Within PBEsol on HSE06 geometries, vanadium (V, which isn't a vacancy) on Ti's site in tetragonal SrTiO3 [I4/mcm] (charge 0, spin 1/2, about C1 symmetry, nucleus: O with 1 Ti at 1.89 Å, 1 V at 1.99 Å and 2 Sr at 2.68 to 2.74 Å, 1.99 Å from the atom with the most spin, mean of 2 alike) (remark: some of the distortion may be the host's own) is found to have a ¹⁷O hyperfine coupling (A_xx + A_yy + A_zz)/3 of 3.61 MHz, an anisotropic part b of the ¹⁷O hyperfine interaction (A∥ = a_iso + 2b) of -1.62 MHz, an electric quadrupole interaction constant eQV_zz/h of O-17 of -1.48 MHz and a spin density integrated over the atom's Voronoi cell of 0.011 electrons. aqueous [Mn(SO4)(H2O)5]⁺ (octahedral, quintet, ligand bound by 1 sulfuryl O; ligand, in any protonation state: sulfate) was studied in ωB97M-V/SMD//B3LYP-D4 with no outer waters, where its highest occupied orbital eigenvalue ε_H equals -10.519 eV, its LUMO eigenvalue (state may have diffuse character) equals -2.171 eV, its continuum solvation energy equals -541.5 kJ/mol and its μ (center-of-mass origin) equals 29.22 D. Within CCSD(T)//ωB97X-D3(BJ), the gas-phase dissociative electron attachment e⁻ + Hf(vinyl)4 → Hf(vinyl)3⁻ + C2H3 (remark: not checked against measurements) is found to have a thermodynamic threshold energy at 0 K of 3.23 eV. Within RPBE//rev-vdW-DF2, Sc(N(CH3)2)3 adsorbed on Al/Sc-terminated Al3Sc(111) precovered with 3.4 CH3CH(CH2)CH3 per nm² (2.03 nm² cell) (remark: the same calculation in rev-vdW-DF2 missed its lab check on clean surfaces) is found to have an energy of adsorption (negative = exothermic) of 0.31 eV.